Calculated properties

At the G0W0 from r²SCAN level, CsPdTlAs2 [Cmcm] (start: r²SCAN) shows a least direct gap by G0W0 from r2SCAN of 1.14 eV and an excess of the least direct gap over the band gap by G0W0 from r2SCAN of 0.17 eV.

At the r2SCAN meta-GGA level, Na3BaYbN [P3m1] shows a volume of 32 Å³/atom.

According to PBEsol with the coupling to phonons, hexagonal MoBeB [P-6m2] has a Sommerfeld coefficient γ of 2.81 mJ/(mol K²).

At the HSE06 hybrid DFT level, tetragonal CsHSe [P4/nmm] shows a calculated band gap of 3.3 eV.

According to HSE06 hybrid DFT, orthorhombic SnBrF [Cmcm] has a calculated least direct gap of 2.79 eV.

According to HSE06 hybrid DFT, triclinic BaBeAlI7 [P1] has a calculated least direct gap of 4.07 eV and a calculated band gap with spin-orbit coupling of 3.88 eV.

At the DFT (PBEsol) level, monoclinic KPdPb [P2_1/m] shows a phonon-limited resistivity at 300 K along the best direction of 28.55 μΩ cm, a ratio of the highest to the lowest resistivity by direction of 37.11, a phonon-limited resistivity at 77 K by Ziman's formula of 13.69 μΩ cm, a rise of the phonon-limited resistivity with temperature at 300 K of 0.337 % per K, a Drude lifetime of the electrons at 300 K of 9.3 fs and a plasma energy in PBEsol of 3.02 eV.

According to DD-r²SCANH with spin-orbit coupling, tetragonal AgHgAuI4 [I-4] has a calculated band gap of 1.9 eV.

According to r2SCAN meta-GGA, tetragonal CaRh2P2 [I4/mmm] has a density of 6.57 g/cm³, an energy above competing phases of 32 meV/atom, a cohesive energy of 5.01 eV/atom and a states at Fermi level of 0.63 per eV per atom.

According to r2SCAN meta-GGA, hexagonal Ti2CSb [P6_3/mmc] has a formation energy of -0.8 eV/atom.

According to r2SCAN meta-GGA, Sc2TiPt3 [Immm] has a calculated band gap of 0.0 eV.

At the DD-r²SCANH with spin-orbit coupling level, tetragonal rubidium perrhenate [I4_1/a] shows an excess of the least direct gap over the band gap by DD-r2SCANH of 0.00 eV.

According to r²SCAN, of the electrons alone, at long wavelengths, NaCoC4O4 [P-43m] has a refractive index of 1.479 and a birefringence of 0.000.

According to r2SCAN meta-GGA, Ruddlesden–Popper NaNdTiO4 [P4/nmm] (remark: 4f moments left out) has a magnetic moment of 0.0 μB/atom.

According to r2SCAN meta-GGA, trigonal TlCoTe2 [P-3m1] has a phonon-limited resistivity at 300 K along the best direction in r2SCAN of 46.91 μΩ cm.

At the Slack's formula on r²SCAN+U's elastic constants level, delafossite CuCoO2 [R-3m] shows a lattice thermal conductivity at 300 K by Slack's formula of 12.6 W/(m K).

At the r2SCAN meta-GGA level, cubic CeAu4Si12 [Im-3] shows a formation energy of -0.1 eV/atom.

At the DFT (PBEsol) level, SrCu2Ge [R-3m] shows a magnetic moment of 0.0 μB/atom.

At the PBEsol against the same mixture level, SrIn3Ge [I4mm] (compare: mixture) shows an energy in PBEsol above the mixture of its competing phases of 46 meV per atom.

At the r2SCAN meta-GGA level, NaReN2 [P63/mmc] shows a highest zone-centre line's slope with pressure of 3.19 cm⁻¹ per GPa, a highest zone-centre line's Grüneisen parameter of 0.73, a highest Raman-active line's slope with pressure of 2.96 cm⁻¹ per GPa, a least Grüneisen parameter of a zone-centre line above 50 cm⁻¹ of 0.68, a bulk modulus under hydrostatic pressure of 187 GPa and a highest vibration at Γ, without the longitudinal shift of 819 cm⁻¹.

According to r²SCAN+rVV10, trigonal Ta2BSe2 [P-3m1] has a density of 9.81 g/cm³, an energy above competing phases of 12 meV/atom, a cohesive energy of 6.54 eV/atom and a states at Fermi level of 0.31 per eV per atom.

At the DFT (PBEsol) level, hexagonal CaHgTl [P-6m2] shows a formation energy of -0.4 eV/atom.

At the r2SCAN meta-GGA level, monoclinic Mg2TaN3 [C2/c] shows a shear modulus of 161 GPa and a Young's modulus of 384 GPa.

According to HSE06 hybrid DFT, Ca2ScSbO6 [Fm-3m] has a calculated band gap of 5.7 eV.

According to r2SCAN meta-GGA, half-Heusler MgAuSn has a density of 8.46 g/cm³, an energy above competing phases of -66 meV/atom, a cohesive energy of 3.27 eV/atom and a states at Fermi level of 0.33 per eV per atom.

At the r2SCAN meta-GGA level, cubic Sc2RuPd [Fm-3m] shows a calculated band gap of 0.0 eV.

According to r2SCAN meta-GGA, δ-MoN [P63mc] has a share of sunlight that a flat surface absorbs of 39 %, a transmittance of daylight through a film 200 nm thick of 0.0 %, a ratio of the second-greatest to the greatest of the three principal plasma energies of 0.94, a reflectance at 555 nm of 52 %, a plasmonic quality −ε1/ε2 at 555 nm of 0.00 and a contrast of the reflectance between polarisations at 555 nm of 6 points.

At the phonons alone in PBEsol, at 300 K level, rhombohedral PdPtTe2 [R3m] shows a mean free path of electrons at 300 K of 7.5 nm.

At the r2SCAN meta-GGA level, hexagonal MoTcB2C [P6_3mc] shows a formation energy of -0.3 eV/atom.

According to r²SCAN+D4, monoclinic BiOBr2 [C2/m] (remark: without LO-TO splitting) has a highest zone-center phonon of 486 cm-1.

According to HSE06 hybrid DFT, K2NaBN2 [C2/m] has a magnetic moment of 0.0 μB/atom.

At the linear response in PBEsol level, cubic PtZnGe [F-43m] shows an electron-phonon coupling λ of 1.19.